Simulation summary

Ca2AuIn3 (Cm) | DFT-r2SCAN | electron-phonon coupling constant λ 0.326 | electronic mean free path ℓ at room temperature 9.694 nm